First-principles data

Y$_2$O$_2$BrI (#99) by HSE06+D3 → lattice parameter a 3.864 Å, cell parameter along the c axis 9.014 Å, density ρ 5.139 g/cc, average distance from each atom to its closest neighbor 2.570 Å, min. O–1NN distance 2.222 Å, distance from O to its farthest first-shell neighbor 2.224 Å
FeSi-type PtAl, +1.2% axial strain in the [111] direction by AM05 → average DOS within approximately ±0.2 eV of the Fermi level 0.203 states/eV per atom, strain energy 1.306 meV atom⁻¹, σ (uniaxial, tension positive) 2.481 GPa
K$_2$NaSb (#216) by PET-OMat-S (machine-learned potential) → aggregate compressional wave velocity V$_P$ 2.945 km/s, transverse wave speed c$_T$ in a polycrystalline solid 1.493 km/s, elastic Debye temperature θ$_D$ 153.2 K
K$_2$GeF$_2$Cl$_4$ (#139) by LDA (remark: doubtful) → directionally averaged hole effective mass (harmonic mean) 1.262 m₀